Rb3FeO3 (space group C2/m), Ni substituting for Fe, 1 in 4 by HSE06 hybrid DFT => theoretical largest spacing between adjacent energy levels near the Fermi level 3.016 eV, theoretical energy gap between occupied and unoccupied states 3.016 eV, net spin magnetisation per cell 2 μ_B, maximum atom-resolved spin moment 3.861 μ_B
AlB2-type VB2 (space group P6/mmm), (10-11) surface, 7.8 Å film by SevenNet-0 (machine-learned potential) => γ_surf 1.94 J/m²
stannite Cu2ZnSiTe4, Cd_{Si}, 1-in-4 replacement by HSE06 hybrid DFT => theoretical largest spacing between adjacent energy levels near the Fermi level 0.595 eV, theoretical energy gap between occupied and unoccupied states 0.000 eV [experiment: undoped Cu2ZnSiTe4 (tetragonal, I-42m): band gap 1.47 eV]
Ge4Si3C3 (space group Cm), neutral Si vacancy (next to 4 Ge), 30-atom cell by HSE06 hybrid DFT => theoretical energy gap between occupied and unoccupied states 0.000 eV
ordered Ba0.5Sr0.5CuO4 (space group P1, #1) by EV93 => theoretical VBM–CBM gap 0.95 eV
RbTl2TaSe4 (space group I-42m, #121) by GGA-PBEsol => atomic volume 31.4 Å^3/atom
Hf4Cu4Ge2Si2BiSb3 (space group Fmm2, #42) by DFT-LDA (remark: doubtful: it includes the strain energy of another functional's geometry) => mixing enthalpy with respect to P-4m2 Hf2Cu2GeSiSb2 and P-4m2 Hf2Cu2GeSiBi2 2.014 meV/atom
ordered ZnGeP1.5Sb0.5 (space group C2, #5) by r2SCAN meta-GGA => enthalpy of formation -0.19 eV per atom
ScCu5Ga7 (space group Cm, #8) by r2SCAN meta-GGA => cell parameter a 9.820 angstrom, lattice parameter b 8.675 angstrom, c-axis lattice parameter 9.849 angstrom
CoPdNi2 (space group R3m, #160) by PET-OMat-S (machine-learned potential) (remark: without LO-TO splitting) => highest phonon wavenumber at q = 0 (without LO–TO splitting) 295 cm^-1
ordered CrAl0.5In0.5Se3 (space group Cm, #8) by PBEsol+DMFT => largest long-lived d-shell local moment in the paramagnetic state 3.284 μ_B, instantaneous d-shell moment (maximum over sites) 3.475 μ_B
Zn4SiGe3O12 (space group R3) by rigid-ion Morse (force field) => Hill shear modulus 114.5 GPa, VRH Young's modulus 295.9 GPa, maximum zone-centre vibrational frequency of the computational cell 902.2 cm^-1, mixing enthalpy with respect to R3c ZnGeO3 and R3c ZnSiO3 4.479 meV/atom, ν_H 0.292, longitudinal wave velocity of the polycrystalline aggregate 7.890 km/s